formula, case, method, remark, result
Σ33 (225)[1-10] symmetric tilt grain boundary in fcc Ir, -, r2SCAN, this method missed its lab check, grain boundary energy 1.268 J/m²; excess volume per area 0.24 Å
"P-doped Ge (Fd-3m, 3.4×10²⁰ cm⁻³, 0.781 at.% substitutional P)", "neutral dopants in a periodic supercell, undoped r2SCAN lattice parameters, without SOC, CBM taken at L", HSE06 on r²SCAN geometries, not checked against measurements, Fermi level above the conduction band edge (undoped host with as many electrons in rigid bands) 0.293 eV; density of states at the Fermi level (undoped host with as many electrons in rigid bands) 2e+21 per eV per cm³
reaction in water of the NH2O⁻ anion with the silicon nitride model compound Si(NHSiH3)3-NH2 to break the Si–N bond, "with 3 extra explicit water molecules and 1 M etchant, via an associative route", ωB97M-V/SMD//B3LYP-D4, this method missed its lab check, "Gibbs energy of the third intermediate relative to the separated reactants (adduct, 25 °C) 34.8 kJ/mol; Gibbs energy of the fourth transition state relative to the separated reactants (Si-N breaks, 25 °C) 35.3 kJ/mol; Gibbs energy of the product complex relative to the separated reactants (25 °C) -34.2 kJ/mol"
a-InGaZnO (In:Ga:Zn = 2:1:1), "O atom (bonded to 2 In and 1 Ga; 2.96 Å from the defect) at an O vacancy holding one H (charge +1; as H on metal; the missing O was bonded to 3 In and 1 Ga; nearest metals In at 2.0 Å, Ga at 2.0 Å, In at 2.7 Å, In at 3.3 Å and Ga at 3.6 Å)", r2SCAN, "not checked against measurements; a learned potential made the glass; without the cell's charged background, about 0.2 eV higher per unit of positive charge; with the core hole its sign may differ", initial-state O 1s binding-energy shift (relative to its element's mean in the defect-free film) 0.43 eV; initial-state O 1s binding-energy shift (relative to the same atom without the defect) 0.42 eV
SiCl2OH on Si-terminated tetragonal WSi2(112), -, r²SCAN+rVV10//rev-vdW-DF2, "the same calculation in rev-vdW-DF2 missed its lab check; some starts fell apart, so it may be short-lived", "formation energy (against H2O(g), SiH4(g), HCl(g) and H2(g)) -3.86 eV"
fcc copper(111) electrodes sandwiching roughly 10 Å of melt-quenched Ta3SiN2, "lowest-energy of 3 small cells, bottom to top, close-packed rows parallel, twin-related leads", PBEsol, the same calculation in r2SCAN missed its lab check; a learned potential made the glass, rigid work of separation (at the weakest rigid cut) 2.98 J/m²; relaxed work of separation (at the weakest rigid cut) 2.50 J/m²; rigid work of separation (between the lower Cu and the Ta3SiN2) 2.98 J/m²; rigid work of separation (between the Ta3SiN2 and the upper Cu) 3.38 J/m²
MoO2(HCl)(NH2)Cl on β-Mo2N(001) with both Mo and N atoms in the terminating layer, -, rev-vdW-DF2, "some starts fell apart, so it may be short-lived", net Bader charge on the adsorbate -1.45 e; work function change on adsorption (one adsorbate per 1.08 nm²) 0.20 eV; highest harmonic wavenumber of the adsorbate 3449 cm-1
clean W(110), "reaction [C2H3N3]* + Mo(CO)6 → [C2H3N3]Mo(CO)5* + CO at a full inhibitor layer of 1,2,4-triazole (bound by triazole → C2H3N3*; 2.7 per nm²), 10 Pa gas pressure, 1.48 nm² cell", transition-state theory on r²SCAN+rVV10, not checked against measurements; with estimated vibrations, "log10 of the net rate per site in s⁻¹, ignoring competing reactions (150 °C) 4.2; log10 of the net rate per site in s⁻¹, ignoring competing reactions (250 °C) 2.3; log10 of the net rate per site in s⁻¹, ignoring competing reactions (350 °C) 2.2"
non-crystalline HfO2 with 6.7 surface OH groups per square nanometer, "reaction O-H* + MoO2Cl2 → O-MoO2Cl* + HCl at a full inhibitor layer of aniline (bound by aniline + OH* → C6H6N* + H2O; 4.2 per nm²), less one molecule per cell,, supercell area of 1.19 nm²", r²SCAN+rVV10, not checked against measurements; one patch of a glass that a learned potential made, reaction energy (from the separated reactants to the separated products) -0.41 eV
"amorphous Si2N2O with 1.7 NH2, 3.4 OH and 3.4 NH per nm²", "reaction O-H* + MoF6 → O-MoF5* + HF, 1.18 nm² cell", rev-vdW-DF2//r²SCAN+rVV10, not checked against measurements; its edge-sharing tetrahedra may be unusually reactive; one patch of a glass that a learned potential made; the slab has a lower form, reaction energy (from the separated reactants to the adsorbed products) -1.05 eV; reaction energy (from the separated reactants to the separated products) -0.52 eV; desorption energy of the gaseous product 0.53 eV
amorphous Ga2O3, "O atom (bonded to 3 Ga; 3.06 Å from the defect) (the higher in coupling of 2 such) at an O vacancy (charge 0; the missing O was bonded to 3 Ga; nearest metals Ga at 1.6 Å, Ga at 1.6 Å, Ga at 1.9 Å, Ga at 3.4 Å and Ga at 3.5 Å)", HSE06 on r²SCAN geometries, such values missed their lab check; a learned potential made the glass, quadrupole coupling C_Q of ¹⁷O 5.09 MHz
"strontium-doped ZrO2 in the polar Pca2_1 phase, Sr on 3.12% of cation sites with compensating V_O on 1.56% of O sites", "(001)-oriented film, ε = -1% (biaxial), one Zr31SrO63 special quasirandom structure, monodomain, x1 along the long cell axis, x3 along P referenced to fluorite", PBEsol, not checked against measurements, elastic constant C44 80 GPa; elastic constant C55 82 GPa; elastic constant C66 116 GPa
gas-phase bond cleavage in SeHI⁻ yielding SeH + I⁻, -, ωB97M-V//ωB97X-D3(BJ), not checked against measurements, dissociation energy at 0 K 0.60 eV
clean (110) surface of IrO2, "etch step CHF3(g) → CHF (on 1 O) + 2 F (each on 1 Ir) (CHF3 breaking its C-F bond), cell area 1.20 nm²", rev-vdW-DF2//r²SCAN+rVV10, not checked against measurements; a lower path may exist; a structure isn't fully relaxed; its electronic state is in doubt, reverse barrier 2.76 eV
CH3N(CH2)CH3 adsorbed on Rh(111), -, rev-vdW-DF2, -, net Bader charge on the adsorbate 0.03 e; work function change on adsorption (one adsorbate per 1.01 nm²) -1.11 eV; highest harmonic wavenumber of the adsorbate 3022 cm-1
amorphous InGaZnO4, "O atom (neighbours Ga at 2.03 Å (which has 5 O), Ga at 2.07 Å (5 O), In at 2.08 Å (5 O), In at 2.20 Å (6 O); 2.53 Å from the defect) at an O vacancy holding two H (charge +1; as two H on metals; the missing O was bonded to 3 In and 1 Zn; nearest metals Zn at 1.7 Å, In at 2.3 Å, In at 2.3 Å, In at 2.5 Å and Zn at 3.0 Å)", LAK on r²SCAN geometries, a learned potential made the glass; the structure isn't a minimum in HSE06; this form is never the stable one in HSE06, isotropic ¹⁷O hyperfine coupling -16.8 MHz; principal ¹⁷O hyperfine value (smallest in size) -6.4 MHz; principal ¹⁷O hyperfine value (middle in size) -6.5 MHz; principal ¹⁷O hyperfine value (largest in size) -37.4 MHz